Computed values

formula & space group & case & theory & remark & result & expt. \\
\hline
InGaS$_3$ & R3c & - & PET-OMAD-S (machine-learned potential) & - & mean atomic volume 19.9 A^3/atom & - \\
Ga$_2$SeS & - & two-dimensional structure & DFT (PBE) & doubtful & E$_{vac}$ − E$_{CBM}$ 3.89 eV & - \\
Ga6P5As & P3m1 & neutral P vacancy (site 2 of 5), 36-atom cell, from the pure elements & MACE-MPA-0 (machine-learned potential) & - & E$_{form}$ 2.84 eV & - \\
C54 TiGe$_2$ & Fddd & (001)-oriented surface, 10.9 Å film & DFT (r2SCAN) & - & density of states within about 0.2 eV of the Fermi energy 0.681 states/eV per atom & - \\
CoNi & P-6m2 & (11-20) surface, 7.3 Å film & DFT (r2SCAN) & doubtful: it includes the strain energy of another functional's geometry & specific surface energy 2.59 J m⁻² & - \\
Cu$_3$Se$_2$ & Cm & point defect Cl$_\text{Se}$, 1 in 12 & SCAN & doubtful: it includes the strain energy of another functional's geometry & substitution energy -0.29 eV & - \\
4H-SnS2 & P63mc & sheet, 3 layers & PBEsol+D3 & doubtful & ionization potential 6.90 eV & SnS2 (P-3m1): ionisation energy = 6.44 eV (single crystal, 300 K, slight surface contamination, possible band bending, XPS) \\
rock salt TiN & Fm$\bar{3}$m & (001)-oriented surface, 18.9 Å film & MEAM (force field) & - & specific surface energy 1.77 J m⁻² & - \\
LaSnPb2 & P4/mmm & - & PET-OMat-S (machine-learned potential) & - & formation energy per atom -0.48 eV atom⁻¹ & - \\
ScZrGa$_2$Ge$_2$ & C2 & - & vdW-DF-cx & - & density of states within about 0.4 eV of the Fermi energy 0.428 states/eV per atom & - \\
KYS$_2$ & R$\bar{3}$m & (11$\bar{2}$0)-oriented surface, 4.0 Å film & PET-MAD-S 1.6 (machine-learned potential) & - & specific surface energy 0.61 J m⁻² & - \\
MgCdZnO3 & P21/m & (100) surface, 5.5 Å film & DFT (PBEsol) & - & electron work function 4.09 eV & - \\